crystal & symmetry & functional & remark & total magnetic moment per atom [μ_B/atom] \\
\hline
Pb₃(BO₃)₂ & P1̄ & r2SCAN & - & 0.00 \\
Fe₃O₂(O₂)₃ & R3̄m & r2SCAN+U & - & 0.00 \\
Sc₁₀Ge₃As₃ & P6̄2m & r2SCAN & - & 0.00 \\
NaSrVF₆ & P2₁2₁2₁ & r2SCAN+U & the magnetic order is undecided & 0.22 \\